CdBiSbTe (R3m), using the CdInSbTe cell parameters / r2SCAN (remark: without LO-TO splitting) / highest optical phonon frequency at Γ: 179 1/cm
FrCs₃I₄ (Cmmm) / PBEsol+SOC (remark: doubtful: it includes the strain energy of another functional's geometry) / E_f: -1.7 eV per atom
LaTi2Zn (P4/mmm) / r²SCAN+D3(BJ)-ATM / volume: 20 Å³/atom
KBa₂ReO₆ (Fm-3m) / HSE06 / E_f: -2.2 eV per atom